Formula  Symmetry  System  Functional  Remark  Surface energy σ [J/m2]
orthorhombic LuFeO₃ (001)  -  d_slab = 10.1 Å  SevenNet-0 (machine-learned potential)  -  1.25
cubic NbGe (001)  P2₁3, #198  d_slab = 7.6 Å  PBEsol  -  1.92
hexagonal Mg₂PdAl (0001)  P6₃/mmc, #194  d_slab = 17.2 Å  BLYP  doubtful: it includes the strain energy of another functional's geometry  0.53
SrCa2MgAu4  R-3m  (10-10) surface, 4.3 Å film  r²SCAN  -  0.72
tetragonal Pt₄Au (110)  I4/m, #87  d_slab = 13.3 Å  r²SCAN  -  2.10
monoclinic PdGa₃Sn (010)  P2₁/m, #11  d_slab = 3.9 Å  r²SCAN  -  0.62
cubic Y₂Ni₆B (111)  Fm3̄m, #225  d_slab = 17.8 Å  r²SCAN  -  1.37
monoclinic RbHgSbSe₃ (001)  P2₁/c, #14  d_slab = 4.2 Å  PBEsol  -  0.22
hexagonal ReO₃ (101̄0)  P6/mmm, #191  d_slab = 12.3 Å  vdW-DF-cx  doubtful: it includes the strain energy of another functional's geometry  1.22
PdZn3  I4/mmm  (100) surface, 7.4 Å film  LDA  doubtful: it includes the strain energy of another functional's geometry  1.61
tetragonal NaBeP (100)  P4/nmm, #129  d_slab = 9.4 Å  N12-SX  doubtful: it includes the strain energy of another functional's geometry  0.70
MoAl  Fd-3m  (110) surface, 4.4 Å film  r²SCAN  -  2.24
orthorhombic TlCuHfS₃ (110)  Cmcm, #63  d_slab = 7.1 Å  LDA  doubtful: it includes the strain energy of another functional's geometry  0.70
monoclinic BaAgSbSe₃ (001)  P2₁/m, #11  d_slab = 9.0 Å  PET-OMat-S+D3(BJ) (machine-learned potential)  -  0.48
tetragonal SrMg₂SnSi (100)  I4mm, #107  d_slab = 4.6 Å  HSE06  doubtful: it includes the strain energy of another functional's geometry  0.79
tetragonal Ca₃Mg₄Sc (110)  P4/mmm, #123  d_slab = 8.0 Å  HSE06  doubtful: it includes the strain energy of another functional's geometry  0.70